DFT results

| crystal | symmetry | system | functional | result |
|---|---|---|---|---|
| TiSi2C3 | P63mc | +3% [0001] uniaxial strain | DFT-r2SCAN | lattice parameter along the a axis 3.131 Å; c 16.22 Å; density 3.377 g/cm^3; average distance from each atom to its closest neighbor 1.927 Å; min. C–1NN distance 1.907 Å; maximum first-shell C–neighbour separation r_max 2.144 Å |
| MgHg2Zn2S5 | R3m | - | DFT-r2SCAN | ΔHf -0.79 eV atom⁻¹ |
| RhPd | R-3m | - | DFT-PBEsol | phonon-limited basal-plane resistivity at 300 K 8.952 μΩ cm; phonon-limited resistivity along the c axis at 300 K 7.418 μΩ cm; e-ph coupling constant 0.388; electron mean free path λ (300 K) 5.479 nm |
| YGa2Ge2 | I4/mmm | - | DFT-PBEsol | volume 19.9 Å³/atom |